Computed values

Crystal	System	Functional	Remark	Result
the gas-phase dissociative ionization e⁻ + WCp(NO) → WCp⁺ + NO + 2 e⁻	-	ωB97M-V//ωB97X-D3(BJ)	not checked against measurements; a ground state's spin is unsure; spin-contaminated	thermochemical threshold energy at 0 K 9.84 eV
gaseous RuH2Cl	name: chlorodihydridoruthenium	ωB97X-D3(BJ)	a species has a lower, rearranged form	Ru-H distance (center to ligand) 1.534 Å; Ru-Cl distance 2.174 Å; Cl-Ru-H angle 97 degrees; H-Ru-H angle 71 degrees